First-principles data

monoclinic barium selenide (BaSe<sub>2</sub>) (space group C2/c); PBEsol, with HSE06's band energies; holes' density-of-states mass on HSE06's bands: 3.77 mₑ; weighted hole mobility, the mobility times the density-of-states mass to the power 3/2: 30 cm²/(V s)
rhombohedral molybdenum oxide (MoO<sub>3</sub>) (space group R3c), carriers: holes; PBEsol, with HSE06's band energies; holes' density-of-states mass on HSE06's bands: 5.24 mₑ